Calculated properties

At the HSE06 level, interstitial Cl in 3C-silicon carbide in F-43m, cubic (with the pure elements as reservoirs) (remark: a lower state may be missing; not checked against measurements) shows a formation energy with Fermi level in mid gap of 8.19 eV, a most stable charge with Fermi level in mid gap of 1 e, a formation energy with Fermi level at valence band top (charge +1) of 7.08 eV and a formation energy with Fermi level at valence band top (charge 0) of 9.22 eV.

According to r2SCAN with HSE06 band edges, a Sb-on-Si substitution in β-silicon nitride (with the pure elements as reservoirs) (remark: not converged with the cell's size; not checked against measurements) has a formation energy with Fermi level in mid gap of 6.79 eV and a most stable charge with Fermi level in mid gap of -1 e.